First-principles data

Within DFT-r2SCAN, YCuSTe [P21/c] (+0.75% shear strain between [010] and [100]) is found to have a computed direct gap Eg,dir of 0.713 eV.
Within rev-vdW-DF2, Te4WZr [Cmm2, orthorhombic] is found to have an atomic volume of 27.8 Å³ per atom.
ordered In0.25Al0.125Ga0.625P0.75Sb0.25 [Pm, monoclinic] was studied in PET-MAD-S 1.6 (machine-learned potential), where its atomic volume equals 23.7 Å³ per atom.
Pd2Si [P-62m, hexagonal] ((10-10) biaxial strain, ε = -1%) was studied in rev-vdW-DF2, where its electronic density of states near the Fermi level (within about 0.2 eV) equals 0.209 states/eV per atom.
ordered Sn0.5Si0.5O2 [F-43m, cubic] was studied in QSGW, where its computed direct gap Eg,dir equals 8.217 eV.
Within rev-vdW-DF2, AlBiS [C2/m, monoclinic] is found to have a formation energy per atom of -0.60 eV atom⁻¹.
Within DFT-PBEsol, ClGdO4Sb2 [P4/mmm, tetragonal] is found to have a c44 of 25.57 GPa, a largest atomic spin magnetic moment of 6.770 μB, a ν (Hill average) of 0.278, a longitudinal wave speed cL in a polycrystal of 4.636 km/s, an aggregate shear-wave velocity VS of 2.570 km/s and a θD from the mean sound velocity of 342.3 K.
Within TASK, Mn2NSb [P-6m2, hexagonal] (remark: not the ground state) is found to have an electronic density of states near the Fermi level (within about 0.2 eV) of 0.354 states/eV per atom, an average electron speed at the Fermi level of 6.308 10⁵ m/s, a near-EF spin polarization of 47.34 % and a largest atomic spin magnetic moment of 4.384 μB.